Relaxed structures from a DFT study of interstitial O near the interface of amorphous Al2O3 on monolayer MoS2

They can include metastable forms and reference structures, such as a clean host or a free molecule. Learned potentials proposed many of the starting structures, and made any amorphous part.

A periodic cell (Al60H8Mo16O95S32), relaxed in r2SCAN+rVV10:
211
Lattice="12.6898 0 0 0 10.9897 0 0 0 19.6064" pbc="T T T"
S 5.351 4.311 1.449
S 3.767 1.544 1.465
S 6.955 1.554 1.465
S 10.136 1.579 1.534
S 8.533 4.322 1.478
S 0.576 7.036 1.521
S 3.746 7.025 1.484
S 6.938 7.057 1.478
S 10.095 7.082 1.498
S 2.182 9.768 1.496
S 5.352 9.786 1.467
S 8.527 9.819 1.48
S 0.584 1.593 1.64
S 2.15 4.281 1.567
S 11.68 9.821 1.551
S 11.75 4.289 1.718
Mo 5.361 0.635 3.019
Mo 3.809 3.379 3.038
Mo 6.925 3.398 3.014
Mo 5.351 6.129 3.028
Mo 8.51 6.15 3.046
Mo 3.784 8.858 3.034
Mo 6.939 8.894 3.031
Mo 2.217 0.603 3.058
Mo 8.525 0.649 3.051
Mo 11.695 0.643 3.131
Mo 10.031 3.403 3.112
Mo 2.185 6.129 3.087
Mo 11.642 6.221 3.109
Mo 0.589 8.869 3.068
Mo 10.081 8.914 3.068
Mo 0.697 3.36 3.249
S 3.808 1.536 4.592
S 6.925 1.565 4.584
S 5.374 4.303 4.59
S 8.419 4.317 4.625
S 0.594 7.049 4.649
S 3.794 7.048 4.613
S 6.92 7.065 4.591
S 10.038 7.14 4.638
S 2.207 9.746 4.583
S 5.359 9.802 4.587
S 8.492 9.822 4.617
S 11.693 9.781 4.648
S 0.678 1.439 4.67
S 10.088 1.568 4.651
S 2.354 4.318 4.651
S 11.191 4.613 4.881
O 12.556 3.889 5.099
H 1.92 10.666 6.569
H 8.272 7.029 6.782
H 9.017 2.137 7.136
H 3.175 2.361 7.311
O 2.201 2.668 7.351
O 11.229 3.586 7.411
O 2.233 10.94 7.443
O 11.603 6.633 7.704
O 8.469 6.935 7.726
O 10.494 9.191 7.653
O 12.292 0.687 7.829
O 4.669 2.076 7.778
O 9.403 1.673 7.885
O 0.704 8.941 7.856
O 6.596 4.594 8.017
O 3.804 4.824 8.108
O 1.018 5.38 8.063
Al 1.292 1.349 8.213
Al 11.204 2.076 8.211
Al 11.946 4.945 8.151
Al 10.179 7.6 8.198
Al 11.945 9.916 8.214
Al 0.725 7.187 8.296
O 2.682 7.61 8.306
Al 5.199 3.642 8.407
O 4.497 9.927 8.436
Al 2.144 4.091 8.468
Al 2.476 9.414 8.463
Al 7.076 6.111 8.618
O 5.568 7.171 8.591
Al 5.103 0.648 8.697
Al 3.907 6.452 8.767
O 6.771 1.113 9.133
O 0.437 2.803 9.19
Al 8.485 1.438 9.408
Al 5.482 8.765 9.379
O 2.306 1.141 9.658
O 11.53 4.9 9.885
O 10.058 7.281 9.909
O 10.837 1.972 9.975
O 0.205 7.361 10.007
O 11.971 9.944 10.002
O 9.316 0.083 10.174
O 5.2 3.427 10.202
O 2.565 3.796 10.16
O 6.847 9.386 10.249
O 2.122 9.688 10.234
O 7.556 6.232 10.322
O 4.805 0.583 10.51
O 3.649 6.201 10.527
Al 1.55 2.415 10.647
O 7.968 2.615 10.646
Al 11.715 3.346 10.7
Al 11.181 0.327 10.825
Al 11.491 6.478 10.774
Al 6.148 1.962 10.871
O 4.611 8.603 10.903
Al 0.539 8.901 10.906
Al 3.073 0.186 10.957
Al 3.937 4.488 11.113
Al 8.186 10.146 11.097
Al 8.885 7.196 11.326
O 0.135 0.937 11.399
Al 3.379 7.595 11.646
O 0.436 3.281 11.842
Al 6.788 5.655 11.794
Al 5.582 9.99 11.759
O 9.118 8.883 11.862
O 7.007 0.223 12.003
O 10.5 3.596 12.047
O 2.565 1.713 12.145
Al 8.789 3.169 12.074
O 10.195 6.295 12.121
O 1.722 7.986 12.15
O 5.268 5.008 12.294
O 12.527 5.754 12.263
O 12.007 8.462 12.314
O 3.86 10.388 12.432
O 10.601 10.878 12.512
O 5.82 2.325 12.638
O 2.824 4.428 12.645
O 7.66 4.363 12.695
O 7.689 6.845 12.749
Al 0.715 1.579 12.922
Al 10.509 9.159 13.033
Al 0.956 4.477 13.099
Al 10.899 5.001 13.109
Al 0.425 7.221 13.144
O 8.778 1.848 13.212
O 6.165 9.07 13.201
O 3.97 7.171 13.329
Al 7.038 1.293 13.631
Al 3.166 2.751 13.621
Al 10.278 1.1 13.721
Al 6.041 3.865 13.7
O 1.377 0.078 13.814
Al 3.113 10.866 13.89
Al 3.342 5.639 14.029
O 11.962 1.598 14.094
O 1.436 2.903 14.143
Al 8.064 5.785 14.118
O 1.515 5.925 14.157
Al 4.874 8.433 14.182
O 12.138 4.398 14.317
O 9.594 4.861 14.328
O 4.292 3.934 14.494
O 9.431 8.697 14.482
O 3.708 1.341 14.669
O 12.059 7.205 14.675
O 6.836 2.667 14.834
O 6.511 5.304 14.821
Al 7.454 9.187 14.772
O 6.914 10.951 14.816
O 3.62 9.534 14.949
O 11.678 9.802 14.928
Al 0.22 0.014 15.12
O 9.743 0.484 15.232
Al 12.556 2.884 15.395
O 5.993 8.284 15.515
Al 0.025 5.696 15.673
O 8.42 6.63 15.733
O 3.605 5.92 15.829
Al 10.088 7.183 15.776
Al 9.877 4.4 16.049
Al 12.504 8.428 16.003
Al 10.003 9.851 16.038
O 10.77 2.873 16.24
O 1.108 9.687 16.242
O 0.471 1.349 16.273
Al 4.39 4.385 16.261
Al 4.054 1.489 16.421
O 10.975 5.728 16.411
O 8.218 9.673 16.445
O 0.645 4.17 16.486
Al 2.849 9.576 16.531
Al 6.992 2.806 16.601
Al 7.06 5.564 16.609
O 0.934 7.057 16.631
Al 7.039 0.072 16.658
Al 9.822 1.451 16.698
O 3.323 3.064 16.829
O 8.305 4.186 16.795
O 10.863 8.4 16.788
O 5.708 1.37 16.897
O 5.876 4.141 17.066
Al 2.605 6.667 17.132
O 2.987 0.251 17.214
O 8.133 1.492 17.158
Al 5.539 8.128 17.208
O 3.607 8.191 17.345
O 10.554 0.054 17.494
Al 1.935 3.871 17.63
Al 1.334 0.83 17.693
O 6.29 6.701 17.7
O 5.915 9.842 17.695
H 11.308 10.92 18.096
O 2.585 5.339 18.226
H 5.406 10.282 18.385
O 1.487 2.408 18.563
O 0.358 10.874 18.752
H 0.505 9.945 18.931
H 1.039 2.399 19.429

A periodic cell (Al60H8Mo16O95S32), relaxed in r2SCAN+rVV10:
211
Lattice="12.6898 0 0 0 10.9897 0 0 0 19.6064" pbc="T T T"
S 3.407 1.736 1.444
S 6.571 1.774 1.434
S 4.995 4.492 1.426
S 3.397 7.251 1.421
S 6.563 7.269 1.437
S 4.982 9.997 1.45
S 0.203 1.736 1.527
S 9.762 1.779 1.49
S 1.805 4.481 1.466
S 8.181 4.525 1.471
S 11.358 4.522 1.515
S 0.204 7.223 1.499
S 1.811 9.958 1.498
S 8.144 10.017 1.454
S 11.298 9.982 1.508
S 9.781 7.243 1.665
Mo 1.829 0.826 3.019
Mo 4.99 0.844 2.999
Mo 8.133 0.869 3.006
Mo 3.414 3.573 2.997
Mo 6.578 3.596 3.005
Mo 1.852 6.324 3.002
Mo 4.968 6.331 2.978
Mo 3.413 9.06 3.013
Mo 6.559 9.094 3.013
Mo 11.329 0.821 3.059
Mo 0.253 3.558 3.057
Mo 9.761 3.61 3.059
Mo 8.064 6.343 3.052
Mo 0.209 9.056 3.058
Mo 9.684 9.169 3.084
Mo 11.426 6.28 3.157
S 0.255 1.722 4.607
S 3.421 1.748 4.557
S 6.554 1.78 4.566
S 9.726 1.762 4.586
S 11.401 4.41 4.612
S 1.861 4.493 4.579
S 4.985 4.5 4.551
S 8.147 4.515 4.599
S 0.369 7.231 4.607
S 3.421 7.232 4.565
S 6.462 7.255 4.58
S 1.824 9.975 4.553
S 4.978 10.01 4.569
S 11.322 9.987 4.629
S 8.082 10.097 4.604
S 9.23 7.543 4.807
O 10.562 6.777 5.05
H 2.022 10.593 6.586
H 8.367 7.175 6.866
H 9.17 1.955 7.075
H 3.288 2.31 7.309
O 11.462 3.506 7.338
O 2.316 2.614 7.357
O 2.369 10.872 7.449
O 10.62 9.127 7.666
O 12.432 0.618 7.834
O 4.791 2.018 7.784
O 11.736 6.576 7.751
O 8.58 6.916 7.78
O 9.561 1.629 7.893
O 0.83 8.878 7.875
O 6.718 4.54 8.035
O 3.929 4.766 8.123
Al 12.08 4.882 8.14
O 1.151 5.324 8.077
Al 1.427 1.28 8.223
Al 11.365 2.028 8.207
Al 10.309 7.54 8.231
Al 12.071 9.854 8.228
Al 0.846 7.127 8.326
O 2.808 7.553 8.331
Al 5.325 3.583 8.418
Al 2.274 4.034 8.479
Al 2.601 9.355 8.482
O 4.627 9.868 8.452
Al 7.199 6.056 8.639
O 5.69 7.113 8.609
Al 5.235 0.591 8.703
Al 4.032 6.392 8.786
O 6.907 1.052 9.131
O 0.553 2.727 9.203
Al 8.626 1.386 9.408
Al 5.605 8.706 9.397
O 2.437 1.082 9.668
O 11.643 4.823 9.877
O 10.185 7.222 9.938
O 10.948 1.915 9.966
O 0.33 7.297 10.036
O 12.091 9.881 10.016
O 9.438 0.021 10.183
O 5.321 3.365 10.214
O 2.683 3.733 10.171
O 7.676 6.17 10.345
O 6.97 9.325 10.271
O 2.244 9.633 10.252
O 4.936 0.527 10.517
O 3.77 6.137 10.544
Al 1.667 2.351 10.655
O 8.091 2.553 10.653
Al 11.832 3.277 10.709
Al 11.293 0.266 10.828
Al 11.61 6.4 10.781
Al 6.274 1.902 10.88
O 4.731 8.542 10.919
Al 0.658 8.842 10.926
Al 3.204 0.128 10.966
Al 4.056 4.423 11.126
Al 8.312 10.087 11.114
O 0.243 0.887 11.4
Al 9.007 7.137 11.351
Al 3.498 7.533 11.659
Al 6.903 5.597 11.813
Al 5.708 9.926 11.775
O 0.554 3.222 11.85
O 9.241 8.824 11.887
O 7.13 0.16 12.021
Al 8.902 3.111 12.084
O 10.618 3.528 12.057
O 10.313 6.224 12.135
O 2.681 1.649 12.156
O 1.844 7.927 12.167
O 5.382 4.945 12.311
O 12.645 5.69 12.27
O 12.131 8.41 12.336
O 3.988 10.334 12.444
O 10.715 10.823 12.519
O 5.938 2.263 12.648
O 7.773 4.301 12.709
O 2.941 4.363 12.656
O 7.806 6.784 12.771
Al 0.825 1.521 12.927
Al 1.073 4.416 13.108
Al 11.011 4.934 13.122
Al 10.636 9.107 13.063
O 8.887 1.793 13.225
Al 0.542 7.159 13.153
O 6.281 9.004 13.219
O 4.087 7.109 13.341
Al 7.151 1.231 13.645
Al 3.276 2.688 13.634
Al 10.386 1.043 13.726
Al 6.152 3.8 13.714
O 1.484 0.013 13.811
Al 3.221 10.804 13.895
Al 3.459 5.574 14.037
O 12.07 1.539 14.096
Al 8.175 5.717 14.135
O 1.545 2.841 14.151
O 1.631 5.861 14.166
Al 4.984 8.372 14.196
O 12.251 4.337 14.326
O 9.705 4.793 14.34
O 4.401 3.867 14.511
O 9.539 8.629 14.502
O 3.809 1.275 14.684
O 12.175 7.141 14.684
O 6.943 2.601 14.849
O 6.622 5.237 14.835
Al 7.56 9.124 14.782
O 7.018 10.889 14.83
O 11.78 9.737 14.92
O 3.726 9.473 14.958
Al 0.323 10.94 15.113
O 9.845 0.42 15.233
Al 12.662 2.823 15.399
O 6.1 8.224 15.531
Al 0.132 5.635 15.682
O 3.721 5.859 15.836
O 8.529 6.559 15.753
Al 10.19 7.125 15.792
Al 12.612 8.365 16.008
Al 9.983 4.34 16.064
Al 10.102 9.791 16.053
O 10.875 2.809 16.247
O 1.211 9.626 16.239
O 0.573 1.285 16.265
Al 4.49 4.319 16.281
Al 4.152 1.419 16.436
O 11.082 5.668 16.421
O 0.748 4.108 16.496
Al 2.95 9.512 16.537
O 8.319 9.608 16.457
Al 7.094 2.739 16.615
Al 7.165 5.496 16.623
O 1.044 6.995 16.643
Al 7.139 0.005 16.674
Al 9.919 1.389 16.7
O 3.425 2.993 16.846
O 8.411 4.118 16.81
O 10.975 8.343 16.797
O 5.806 1.3 16.912
O 5.979 4.073 17.081
Al 2.717 6.604 17.134
O 3.077 0.185 17.235
O 8.232 1.426 17.168
Al 5.647 8.064 17.223
O 3.713 8.13 17.353
O 10.635 10.981 17.502
Al 2.038 3.805 17.637
Al 1.418 0.763 17.691
O 6.394 6.633 17.712
O 6.023 9.774 17.724
H 11.422 10.867 18.072
O 2.71 5.268 18.22
H 5.499 10.216 18.402
O 1.564 2.344 18.567
O 0.362 10.832 18.7
H 0.519 9.922 18.952
H 0.976 2.367 19.345

A periodic cell (Al60H8Mo16O95S32), relaxed in r2SCAN+rVV10:
211
Lattice="12.6898 0 0 0 10.9897 0 0 0 19.6064" pbc="T T T"
S 3.759 1.587 1.53
S 6.931 1.588 1.536
S 10.103 1.586 1.543
S 2.166 4.322 1.549
S 5.346 4.327 1.53
S 8.518 4.33 1.533
S 11.696 4.33 1.528
S 0.589 7.081 1.502
S 3.773 7.073 1.512
S 6.933 7.077 1.532
S 10.093 7.087 1.524
S 2.183 9.825 1.53
S 5.35 9.829 1.529
S 8.514 9.829 1.531
S 11.657 9.825 1.548
S 0.56 1.593 1.611
Mo 2.179 0.67 3.093
Mo 5.343 0.67 3.091
Mo 8.513 0.667 3.093
Mo 11.676 0.656 3.113
Mo 0.581 3.436 3.125
Mo 3.761 3.415 3.096
Mo 6.933 3.419 3.096
Mo 10.109 3.427 3.095
Mo 2.179 6.17 3.066
Mo 5.345 6.157 3.086
Mo 8.52 6.161 3.088
Mo 11.692 6.172 3.068
Mo 0.575 8.905 3.071
Mo 3.771 8.898 3.078
Mo 6.934 8.913 3.088
Mo 10.093 8.91 3.099
S 3.759 1.58 4.646
S 10.1 1.593 4.648
S 11.684 4.373 4.64
S 0.597 7.078 4.622
S 3.759 7.073 4.64
S 6.931 7.079 4.642
S 10.107 7.079 4.64
S 2.168 9.8 4.609
S 5.344 9.824 4.645
S 0.583 1.583 4.667
S 6.928 1.586 4.655
S 5.345 4.33 4.653
S 8.521 4.336 4.658
S 2.181 4.36 4.652
S 8.511 9.826 4.659
S 11.69 9.807 4.659
H 1.939 10.731 6.593
H 8.144 7.323 6.81
H 8.722 1.433 6.938
O 11.425 3.302 7.214
H 3.162 2.357 7.304
O 2.201 2.689 7.354
O 11.913 7.147 7.382
O 2.235 0.017 7.472
O 11.045 5.93 7.474
O 9.238 1.496 7.744
O 8.405 7.094 7.713
O 12.274 0.623 7.834
O 4.688 2.118 7.768
O 10.435 9.243 7.756
O 0.761 8.981 7.932
Al 10.995 1.861 7.978
O 6.632 4.647 7.977
O 3.865 4.888 8.024
O 0.994 5.362 8.045
Al 10.198 7.562 8.123
Al 1.225 1.394 8.229
Al 12.052 4.552 8.209
Al 0.851 7.192 8.307
O 2.719 7.631 8.315
Al 11.951 9.873 8.269
Al 5.254 3.682 8.373
Al 2.243 4.161 8.383
O 4.494 9.965 8.434
Al 2.49 9.472 8.485
Al 7.103 6.163 8.586
O 5.596 7.223 8.571
Al 5.128 0.687 8.682
Al 3.969 6.487 8.75
O 6.791 1.134 9.136
O 0.457 2.858 9.204
Al 8.536 1.45 9.417
Al 5.477 8.801 9.373
O 2.212 1.168 9.696
O 10.621 1.943 9.735
O 10.139 7.178 9.834
O 11.54 4.696 9.902
O 0.213 7.29 9.986
O 2.678 3.885 10.073
O 11.99 9.951 10.066
O 9.261 0.03 10.195
O 5.263 3.49 10.175
O 7.582 6.233 10.293
O 6.824 9.398 10.265
O 2.119 9.711 10.261
O 4.781 0.661 10.473
O 3.712 6.229 10.505
Al 1.668 2.586 10.607
O 7.975 2.607 10.656
Al 11.751 3.042 10.689
Al 11.518 6.301 10.701
Al 11.011 0.27 10.789
Al 6.161 1.989 10.845
Al 3.076 0.223 10.943
O 4.591 8.634 10.89
Al 0.529 8.84 10.906
Al 4.015 4.535 11.105
Al 8.163 10.096 11.141
Al 8.954 7.138 11.26
O 12.406 1.254 11.367
Al 3.39 7.598 11.636
O 0.538 3.346 11.811
Al 6.838 5.651 11.776
O 9.161 8.819 11.808
Al 5.58 9.98 11.772
O 6.993 0.2 12.025
O 10.206 6.16 12.034
O 2.531 1.732 12.098
Al 8.804 3.142 12.082
O 10.546 3.442 12.064
O 1.725 7.948 12.124
O 5.309 5.036 12.297
O 12.541 5.741 12.255
O 12.027 8.467 12.339
O 3.88 10.436 12.413
O 10.529 10.842 12.52
O 5.809 2.333 12.617
O 2.866 4.436 12.616
O 7.68 4.346 12.686
O 7.752 6.825 12.725
Al 0.656 1.655 12.848
Al 10.51 9.135 13.033
Al 0.986 4.498 13.095
Al 10.924 4.912 13.065
Al 0.416 7.208 13.135
O 8.75 1.827 13.222
O 6.174 9.039 13.19
O 3.977 7.173 13.316
Al 7.018 1.28 13.625
Al 3.168 2.751 13.603
O 1.331 0.089 13.678
Al 10.268 1.099 13.708
Al 6.053 3.866 13.689
Al 3.075 10.859 13.856
Al 3.364 5.638 14.018
O 11.959 1.593 14.088
O 1.443 2.91 14.122
Al 8.096 5.764 14.098
O 1.536 5.927 14.148
Al 4.883 8.423 14.18
O 12.158 4.386 14.308
O 9.621 4.825 14.302
O 4.298 3.931 14.482
O 9.422 8.689 14.469
O 3.674 1.328 14.647
O 12.058 7.192 14.673
O 6.816 2.654 14.824
O 6.535 5.299 14.804
Al 7.464 9.175 14.774
O 6.905 10.934 14.813
O 3.616 9.531 14.908
O 11.672 9.8 14.906
Al 0.214 0.025 15.042
O 9.748 0.484 15.229
Al 12.569 2.877 15.387
O 5.998 8.28 15.514
Al 0.027 5.689 15.671
O 8.45 6.605 15.716
O 3.626 5.92 15.815
Al 10.113 7.169 15.765
Al 9.89 4.386 16.033
Al 12.515 8.435 15.98
Al 10.008 9.848 16.028
O 1.132 9.685 16.148
O 0.498 1.332 16.231
O 10.786 2.862 16.241
Al 4.396 4.378 16.253
Al 4.055 1.477 16.397
O 10.986 5.712 16.408
O 8.223 9.664 16.439
O 0.656 4.162 16.479
Al 2.858 9.566 16.497
Al 6.994 2.795 16.589
Al 7.077 5.553 16.591
O 0.943 7.058 16.62
Al 7.042 0.061 16.654
Al 9.828 1.443 16.696
O 3.332 3.054 16.811
O 8.314 4.168 16.773
O 10.876 8.398 16.771
O 5.706 1.357 16.883
O 5.885 4.136 17.052
Al 2.614 6.662 17.113
O 2.997 0.233 17.194
O 8.133 1.483 17.15
Al 5.552 8.118 17.207
O 3.616 8.188 17.323
O 10.552 0.042 17.491
Al 1.947 3.859 17.619
Al 1.342 0.812 17.659
O 6.313 6.692 17.685
O 5.926 9.832 17.701
H 11.32 10.889 18.075
O 2.603 5.329 18.202
H 5.403 10.277 18.376
O 1.498 2.387 18.539
O 0.355 10.837 18.685
H 0.574 9.968 19.023
H 1.047 2.368 19.404

A periodic cell (Al60H8Mo16O95S32, charge +1, net moment 1 μB), relaxed in r2SCAN+rVV10:
211
Lattice="12.6898 0 0 0 10.9897 0 0 0 19.6064" pbc="T T T"
S 3.532 1.607 1.469
S 6.701 1.588 1.489
S 9.853 1.641 1.534
S 5.1 4.347 1.468
S 1.91 4.36 1.501
S 11.438 4.39 1.529
S 0.354 7.13 1.474
S 3.536 7.112 1.451
S 5.147 9.831 1.502
S 8.299 9.842 1.538
S 1.967 9.859 1.492
S 11.445 9.884 1.518
S 0.326 1.653 1.558
S 8.264 4.392 1.562
S 6.727 7.081 1.554
S 9.824 7.106 1.721
Mo 1.95 0.713 3.036
Mo 5.105 0.687 3.04
Mo 3.513 3.439 3.032
Mo 1.959 6.208 3.015
Mo 5.074 6.177 3.036
Mo 3.545 8.926 3.035
Mo 0.365 8.961 3.036
Mo 8.27 0.691 3.078
Mo 11.464 0.725 3.075
Mo 6.66 3.406 3.052
Mo 0.339 3.48 3.095
Mo 9.851 3.468 3.105
Mo 11.539 6.211 3.107
Mo 6.704 8.921 3.1
Mo 9.911 9.027 3.136
Mo 8.195 6.145 3.215
S 0.378 1.637 4.625
S 3.529 1.613 4.587
S 6.662 1.587 4.619
S 9.863 1.619 4.63
S 5.073 4.34 4.601
S 1.959 4.39 4.603
S 11.449 4.399 4.635
S 0.472 7.137 4.615
S 3.515 7.104 4.595
S 6.543 7.093 4.645
S 1.959 9.855 4.556
S 5.095 9.859 4.616
S 11.539 9.945 4.647
S 8.188 4.238 4.652
S 8.277 9.863 4.665
S 10.38 7.415 4.872
O 9.044 6.627 5.123
H 1.958 10.599 6.579
H 8.527 6.735 6.786
H 9.183 2.229 7.179
H 3.283 2.351 7.292
O 2.303 2.652 7.317
O 11.405 3.563 7.325
O 2.338 10.903 7.416
O 11.674 6.62 7.702
O 10.581 9.175 7.671
O 12.403 0.659 7.813
O 4.761 2.054 7.758
O 8.582 6.868 7.754
O 0.795 8.921 7.842
O 9.545 1.724 7.914
O 6.682 4.577 8.018
O 1.105 5.37 8.046
O 3.887 4.804 8.102
Al 12.035 4.936 8.13
Al 1.41 1.32 8.183
Al 11.382 2.096 8.239
Al 10.253 7.575 8.232
Al 12.05 9.904 8.217
Al 0.824 7.174 8.305
O 2.771 7.592 8.308
Al 5.285 3.622 8.404
O 4.587 9.905 8.441
Al 2.227 4.07 8.451
Al 2.586 9.397 8.47
Al 7.169 6.091 8.635
O 5.657 7.15 8.598
Al 5.199 0.631 8.693
Al 3.998 6.43 8.771
O 6.867 1.099 9.119
O 0.518 2.766 9.131
Al 8.578 1.439 9.401
Al 5.575 8.743 9.388
O 2.398 1.123 9.64
O 11.594 4.887 9.864
O 10.143 7.295 9.94
O 10.948 1.971 9.996
O 0.284 7.346 10.004
O 12.057 9.931 10.001
O 2.622 3.773 10.148
O 9.406 0.078 10.17
O 5.268 3.4 10.196
O 2.206 9.675 10.231
O 7.635 6.225 10.343
O 6.938 9.369 10.259
O 4.893 0.57 10.501
O 3.725 6.175 10.525
Al 1.604 2.384 10.623
O 8.045 2.601 10.65
Al 11.746 3.369 10.742
Al 11.257 0.312 10.825
Al 11.566 6.471 10.784
Al 6.227 1.944 10.873
O 4.697 8.578 10.909
Al 0.63 8.88 10.913
Al 3.163 0.177 10.953
Al 4.003 4.46 11.107
Al 8.276 10.141 11.105
O 0.234 0.905 11.382
Al 8.958 7.197 11.356
Al 3.465 7.566 11.648
O 0.493 3.251 11.825
Al 6.855 5.651 11.81
Al 5.667 9.966 11.769
O 9.2 8.883 11.892
O 7.085 0.206 12.009
O 2.635 1.692 12.133
Al 8.841 3.16 12.09
O 10.549 3.602 12.069
O 10.271 6.289 12.134
O 1.806 7.961 12.145
O 5.335 4.985 12.292
O 12.601 5.728 12.252
O 12.092 8.441 12.309
O 3.945 10.377 12.428
O 10.686 10.868 12.509
O 5.893 2.307 12.639
O 2.891 4.399 12.637
O 7.721 4.354 12.714
O 7.757 6.836 12.773
Al 0.798 1.551 12.917
Al 1.026 4.45 13.091
Al 10.959 5.004 13.132
Al 0.508 7.194 13.138
Al 10.608 9.15 13.066
O 8.844 1.835 13.222
O 6.235 9.049 13.215
O 4.045 7.143 13.333
Al 7.104 1.274 13.638
Al 3.237 2.727 13.612
Al 10.345 1.084 13.718
Al 6.106 3.847 13.702
O 1.448 0.05 13.808
Al 3.186 10.84 13.885
Al 3.412 5.61 14.028
O 12.033 1.576 14.08
O 1.502 2.879 14.131
Al 8.117 5.773 14.142
O 1.588 5.897 14.149
Al 4.941 8.405 14.19
O 12.205 4.379 14.313
O 9.655 4.863 14.346
O 4.356 3.91 14.491
O 9.499 8.665 14.502
O 3.772 1.317 14.666
O 12.136 7.177 14.664
O 6.896 2.648 14.842
O 6.565 5.284 14.839
Al 7.515 9.165 14.776
O 6.98 10.931 14.823
O 3.676 9.503 14.946
O 11.744 9.767 14.886
Al 0.274 10.984 15.1
O 9.816 0.457 15.228
Al 12.618 2.864 15.386
O 6.056 8.261 15.527
Al 0.09 5.675 15.67
O 3.668 5.888 15.835
O 8.471 6.611 15.764
Al 10.136 7.168 15.793
Al 12.57 8.401 15.984
Al 10.057 9.828 16.043
Al 9.94 4.387 16.062
O 10.831 2.854 16.232
O 0.523 1.324 16.26
Al 4.464 4.357 16.255
O 1.154 9.676 16.254
Al 4.115 1.464 16.418
O 11.041 5.716 16.417
O 0.707 4.145 16.481
Al 2.901 9.548 16.525
O 8.278 9.652 16.454
Al 7.055 2.785 16.608
Al 7.119 5.544 16.632
O 1.003 7.039 16.625
Al 7.1 0.05 16.664
Al 9.881 1.433 16.689
O 3.391 3.041 16.831
O 8.369 4.166 16.811
O 10.939 8.389 16.785
O 5.767 1.344 16.906
O 5.939 4.117 17.084
Al 2.669 6.64 17.133
O 3.045 0.224 17.213
O 8.195 1.471 17.16
Al 5.6 8.109 17.218
O 3.665 8.17 17.35
O 10.608 0.039 17.496
Al 2 3.845 17.62
Al 1.384 0.793 17.675
O 6.345 6.682 17.725
O 5.981 9.822 17.715
H 11.373 10.922 18.087
O 2.63 5.316 18.238
H 5.413 10.29 18.337
O 1.544 2.374 18.555
H 0.469 9.896 18.779
O 0.402 10.853 18.759
H 0.974 2.4 19.342
